Computed values

We ran PBEsol on CoIn₂ [Fm3̄m] and found that its frequency of the lowest Γ-point optical mode (negative values denote imaginary frequencies) is 145.9 1/cm.